First-principles data

At the optB88-vdW level, SnHf2MoS8 (space group P3m1) shows a volume per atom of 21.6 Å3/atom.
At the MACE-MPA-0+D3(BJ) (machine-learned potential) level, W2S3Se (space group Pmm2) shows a volume per atom of 18.5 Å3/atom.
At the DFT-PBE level, Sc2GaN3 (space group C2/m) shows a volume per atom of 11.0 Å3/atom.
According to DFT-PBE, InGaAsSb (space group R3m) has a volume per atom of 30.1 Å3/atom.